DFT results

SrCuFeF6 [P-31c, no. 163] was studied in PBE+U, where its lattice parameter a equals 5.467 angstrom and its unit cell dimension c equals 10.43 angstrom. In the lab, ZrN (Fm-3m) shows a density of 7.32 g/cm³ (theoretical density). Within PBEsol, ZrN [P6_3/mmc, no. 194] (optimized from the NiAs prototype) is found to have a lattice parameter a of 3.169 angstrom, a unit cell dimension c of 5.649 angstrom, a crystallographic density D_x of 7.113 g/cm³, a mean NN distance of 2.311 angstrom and a smallest separation between any zirconium atom and another atom of 2.311 angstrom.